Simulation summary

HSE06 on r2SCAN geometries run on amorphous In-Ga-Zn-O (In:Ga:Zn = 1:3:6), O atom (bonded to 2 Ga and 1 Zn; 2.77 Å from the defect) at interstitial H (charge +1; as a hydroxyl; nearest metals Ga at 2.3 Å, Zn at 2.5 Å, In at 2.6 Å, In at 2.9 Å and Ga at 2.9 Å) (remark: such values missed their lab check; a learned potential made the glass) finished: ¹⁷O QCC (C_Q) = 5.88 MHz
transition-state theory on RPBE run on a single Ni adatom at a B step (with a triangular microfacet) of Ni(111) (remark: the same calculation in r2SCAN+rVV10 missed its lab check on barriers) finished: hopping rate per path along the step edge, at its foot, at 25 °C = 1.5e+06 s⁻¹, hopping rate per path along the step edge, at its foot, at 100 °C = 2.5e+07 s⁻¹, hopping rate per path along the step edge, at its foot, at 250 °C = 6.3e+08 s⁻¹, hopping rate per path along the step edge, at its foot, at 400 °C = 3.8e+09 s⁻¹
DFT (r2SCAN) run on amorphous InGaZnO4 of low density (5.24 g/cm³), Ga atom (bonded to 4 O; 2.76 Å from the defect) at an O vacancy (charge +2; the missing O was bonded to 1 In, 1 Ga and 2 Zn; nearest metals In at 2.3 Å, Zn at 2.4 Å, Zn at 2.5 Å, Ga at 2.8 Å and Zn at 3.4 Å) (remark: not checked against measurements; a learned potential made the glass; without the cell's charged background, about 0.2 eV higher per unit of positive charge; with the core hole its sign may differ) finished: ΔE_B(Ga 1s, initial state) with respect to the pristine-film Ga average = 1.02 eV, defect-induced initial-state shift in the Ga 1s binding energy of the same atom = 0.59 eV
DFT (r2SCAN) run on a-Ga-Zn-O (cation ratio Ga:Zn = 5:1), Ga atom (bonded to 4 O; to 5 O without the defect; 2.18 Å from the defect) at an O vacancy (charge 0; the missing O was bonded to 3 Ga; nearest metals Ga at 1.5 Å, Ga at 1.6 Å, Ga at 2.2 Å, Ga at 3.4 Å and Ga at 3.7 Å) (remark: not checked against measurements; a learned potential made the glass; with the core hole its sign may differ) finished: ΔE_B(Ga 1s, initial state) with respect to the pristine-film Ga average = 0.44 eV, defect-induced initial-state shift in the Ga 1s binding energy of the same atom = -0.08 eV